{"compound": "Mg3BN3", "space_group": "P63/mmc, hexagonal", "system": "-2% biaxial strain parallel to (0001)", "method": "DFT (PBEsol)", "energy relative to the unstrained cell [meV/atom]": 7.400, "mean in-plane stress, positive in tension [GPa]": -4.845}